Simulation summary

With r2SCAN+U shifted to the HSE06 gap, we obtain for MgZn₆V₁₂O₂₄ (P1, No. 1) an onset of direct absorption at 10 per μm of 1.94 eV and a direct absorption at 589 nm of 17 per μm.